{"compound": "gas-phase ion-pair formation e⁻ + Mg(EtCp) → Mg⁺ + EtCp⁻ + e⁻", "method": "r²SCAN-D4//ωB97X-D3(BJ)", "remark": "not checked against measurements", "thermochemical threshold energy at 0 K [eV]": 7.80}
{"compound": "gas-phase dissociative ionization e⁻ + 1-C4F8 → C2F5 + C2F3⁺ + 2 e⁻", "system": "parent molecule: octafluoro-1-butene", "method": "PBE0-D3(BJ)//ωB97X-D3(BJ)", "remark": "a ground state's spin is unsure", "thermochemical threshold energy at 0 K [eV]": 14.19}
{"compound": "the gas-phase dissociative ionization e⁻ + SiCl3(OSiMe3) → SiCl2(OSiMe3) + Cl⁺ + 2 e⁻", "method": "ωB97M-V//ωB97X-D3(BJ)", "remark": "not checked against measurements", "thermochemical threshold energy at 0 K [eV]": 17.90}
{"compound": "gas-phase dissociative electron attachment e⁻ + TiCl2(OMe)2 → TiCl(OMe)2⁻ + Cl", "method": "PBE0-D3(BJ)//ωB97X-D3(BJ)", "remark": "not checked against measurements; a ground state's spin is unsure", "thermochemical threshold energy at 0 K [eV]": 3.52}
{"compound": "electron-impact fragmentation of Zn(SiH3)2 gas into the positive ion Zn(SiH3)⁺ and the negative ion SiH3⁻", "method": "r²SCAN-D4//ωB97X-D3(BJ)", "remark": "not checked against measurements", "thermochemical threshold energy at 0 K [eV]": 8.46}
{"compound": "dissociative ionization of gaseous GeCl2Br2 into GeClBr2 + Cl⁺ + 2 e⁻ by electron impact", "method": "ωB97M-V//ωB97X-D3(BJ)", "remark": "not checked against measurements", "thermochemical threshold energy at 0 K [eV]": 16.66}
{"compound": "dissociative ionization of gas-phase SO2Cl2 by electron impact to give SOCl2⁺ + O + 2e⁻", "method": "r²SCAN-D4//ωB97X-D3(BJ)", "remark": "not checked against measurements", "thermochemical threshold energy at 0 K [eV]": 14.63}
{"compound": "the gas-phase dissociative electron attachment e⁻ + Rh(SiH3)(CO)2 → Rh(CO)2 + SiH3⁻", "method": "r²SCAN-D4//ωB97X-D3(BJ)", "remark": "not checked against measurements", "thermochemical threshold energy at 0 K [eV]": 1.50}
{"compound": "gas-phase dissociative ionization e⁻ + SnCl3(StBu) → SnCl2(StBu)⁺ + Cl + 2 e⁻", "method": "PBE0-D3(BJ)//ωB97X-D3(BJ)", "remark": "not checked against measurements", "thermochemical threshold energy at 0 K [eV]": 11.09}
{"compound": "gas-phase dissociative electron attachment e⁻ + Se(OMe) → Se + OCH3⁻", "method": "B2GP-PLYP-D3(BJ)//ωB97X-D3(BJ)", "remark": "not checked against measurements", "thermochemical threshold energy at 0 K [eV]": 0.86}
{"compound": "gas-phase ion-pair formation e⁻ + Ge(OH)(hfac) → Ge(hfac)⁺ + OH⁻ + e⁻", "system": "hfac: hexafluoroacetylacetonato", "method": "ωB97M-V//ωB97X-D3(BJ)", "remark": "not checked against measurements", "thermochemical threshold energy at 0 K [eV]": 9.17}
{"compound": "ion-pair production in the gas phase (e + MoF2Cl2 → MoF2Cl⁺ + Cl⁻ + e)", "method": "B2GP-PLYP-D3(BJ)//ωB97X-D3(BJ)", "remark": "not checked against measurements", "thermochemical threshold energy at 0 K [eV]": 9.03}